DFT results

Compound & Space group & Method & Result \\
\hline
Tl4CdV5O15Cl & #75 & r²SCAN shifted to the HSE06 gap & refractive index at 589 nm (E ⊥ c) 2.15; n_c(589 nm) 2.18 \\
Cs2Li2ZrTe4 & #21 & r²SCAN+rVV10 shifted to the HSE06 gap & refractive index at 589 nm for light polarized along a 2.50; index of refraction for b-polarized light (589 nm) 2.47; n_c(589 nm) 2.46 \\
Ra2Cu2NpSe5 & #12 & r²SCAN+rVV10 shifted to the HSE06 gap & refractive index (589 nm, 14° from c) 2.31; RI at 589 nm (vibration direction 40° from a) 2.82; index of refraction for b-polarized light (589 nm) 2.97 \\
Ba3Ge2B6O16 & #2 & r²SCAN shifted to the HSE06 gap & principal refractive index at 589 nm (18° from b) 1.70; RI at 589 nm (vibration direction 46° from a) 1.72; refractive index (589 nm, 44° from c) 1.73 \\
SrPbSiO4 & #19 & r²SCAN shifted to the HSE06 gap & refractive index at 589 nm for light polarized along a 1.99; index of refraction for b-polarized light (589 nm) 1.97; n_c(589 nm) 2.01 \\
RbNpI2Br6 & #2 & r²SCAN+rVV10 shifted to the HSE06 gap & refractive index (589 nm, 32° from c) 1.86; principal refractive index at 589 nm (54° from b) 2.26; RI at 589 nm (vibration direction 37° from a) 3.22 \\
CsCl4F & #12 & r²SCAN+rVV10 shifted to the HSE06 gap & index of refraction for b-polarized light (589 nm) 1.47; refractive index (589 nm, 37° from c) 1.48; RI at 589 nm (vibration direction 42° from a) 2.32 \\
Ag3PdSc3O8 & C2/m & r²SCAN shifted to the HSE06 gap & refractive index (589 nm, 21° from c) 2.33; RI at 589 nm (vibration direction 13° from a) 2.48; index of refraction for b-polarized light (589 nm) 2.51 \\
RbCaLaBr6 & #163 & r²SCAN+rVV10 shifted to the HSE06 gap & refractive index at 589 nm (E ⊥ c) 1.73; n_c(589 nm) 1.71 \\
C10H8Cl2HgN2S2 & #15 & r²SCAN+rVV10 shifted to the HSE06 gap & refractive index (589 nm, 41° from c) 1.83; index of refraction for b-polarized light (589 nm) 1.84; RI at 589 nm (vibration direction 43° from a) 2.03 \\
Cs3Al2H9 & #194 & r²SCAN shifted to the HSE06 gap & refractive index at 589 nm (E ⊥ c) 1.75; n_c(589 nm) 1.78 \\
Co2(TeO3)Cl2 & #11 & r²SCAN+U+rVV10 shifted to the HSE06 gap & refractive index (589 nm, 8° from c) 1.99; index of refraction for b-polarized light (589 nm) 2.02; n (λ = 589 nm, E nearly ⊥ bc) 2.14 \\